First-principles data

According to HSE06, orthorhombic aluminum tetraoxycarbide (Al$_{4}$CO$_{4}$) (Cmc2$_{1}$) has a calculated band gap of 5.20 eV.
At the GW (G₀W₀@r2SCAN) level, trigonal Bi$_{3}$NiGe$_{2}$Sb$_{3}$O$_{18}$ (P321) (start: r²SCAN) shows a calculated band gap of 2.37 eV.
At the HSE06 level, monoclinic NaSi$_{3}$BO$_{8}$ (P2$_{1}$) shows a calculated band gap of 7.37 eV.
At the r2SCAN+rVV10 level, IrSbS (Pmn21) shows a calculated band gap of 0.74 eV.
At the HSE06 level, IrSr$_2$SbO$_6$ (P2$_1$/c) shows a calculated band gap of 1.89 eV.
According to HSE06, SnGe2O6 (P42/mnm) has a calculated band gap of 3.30 eV.
According to HSE06, rhombohedral Ba$_{3}$Y$_{2}$O$_{6}$ (R$\bar{3}$c) has a calculated band gap of 4.99 eV.
At the HSE06 level, triclinic TlSr$_{2}$ScV$_{2}$O$_{10}$ (P$\bar{1}$) shows a calculated band gap of 4.55 eV.
According to HSE06, Re3TcGa2Al2Si4 (P4mm) has a calculated band gap of 0.91 eV.
At the HSE06 level, tetragonal LaRhAs (I4$_{1}$md) shows a calculated band gap of 0.00 eV.
According to HSE06, orthorhombic Sc$_{5}$AsSe$_{4}$ (Immm) has a calculated band gap of 0.00 eV.
At the r2SCAN+U level, LiCuO2 (Cmcm) shows a calculated band gap of 0.86 eV.